r²SCAN+rVV10 with HSE06 band edges run on SiO2 (001) (P41212)/InSe (0001) (P63/mmc), lattice match 2 finished: hole barrier from SiO2 into InSe = -3.22 eV, electron barrier from InSe into SiO2 = 3.21 eV
r²SCAN+rVV10 with HSE06 band edges run on hexagonal AlN (10-10) contacted by hexagonal Tm (0001), lattice match 3 (remark: this method failed a lab check: a barrier's change between two metals on one substrate; 4f levels left out) finished: n-SBH = 2.09 eV, p-SBH = 3.55 eV
r²SCAN with HSE06 band edges run on ZnTe (001)/Cu interface (remark: this method failed a lab check: a barrier's change between two contacts on one III–V crystal; this method failed a lab check: a barrier's change between two nitrides or other such compounds on Si or Ge) finished: n-SBH = 1.02 eV, p-SBH = 0.934 eV
r²SCAN+rVV10 with HSE06 band edges run on cubic CdF2 (111) contacted by tetragonal ZrH2 (101) (remark: this method failed a lab check: a barrier's change between two metals on one substrate) finished: n-SBH = -0.00949 eV, p-SBH = 5.23 eV
r²SCAN+rVV10 with HSE06 band edges run on cubic Li2Te (110)/cubic Li2AgSb (110) finished: hole barrier from Li2Te into Li2AgSb = -2.37 eV, electron barrier from Li2AgSb into Li2Te = -0.111 eV
r²SCAN+rVV10 with HSE06 band edges run on rock-salt LiF (100)/orthorhombic RbO (011) finished: hole barrier from LiF into RbO = -6.57 eV, electron barrier from RbO into LiF = 1.78 eV
r²SCAN+rVV10 run on Fm-3m RbCl(110) on Immm CsS(011) finished: ideal work of separation = 0.277 J m⁻², minimum interfacial distance = 3.24 angstrom, interface dipole potential step ΔV = 0.355 eV
r²SCAN+rVV10 with HSE06 band edges run on interface between Cr (110) and ZrO2 (−111) (baddeleyite structure) finished: n-SBH = 1.10 eV
r²SCAN run on a-Y0.6Si0.4O1.24N0.31/4H-SiC interface (remark: a learned potential made the glass) finished: density of the dielectric = 4.16 g cm⁻³, ε∞ of the gate dielectric = 3.52
r²SCAN+rVV10 run on tetragonal Sn (101) on top of rhombohedral MnTiO3 (10-14) finished: minimum interfacial distance = 2.13 angstrom, interface dipole potential step ΔV = -0.0200 eV
r²SCAN+rVV10 with HSE06 band edges run on cubic LiCl (100)/sulvanite-type Cu3VSe4 (100) finished: hole barrier from LiCl into Cu3VSe4 = -2.94 eV, electron barrier from Cu3VSe4 into LiCl = 3.25 eV
r²SCAN+rVV10 run on orthorhombic CaTiO3 (100) on top of monoclinic SrNb2O6 (010), lattice match 2 finished: ideal work of separation = 1.86 J m⁻², minimum interfacial distance = 1.87 angstrom, interface dipole potential step ΔV = 0.244 eV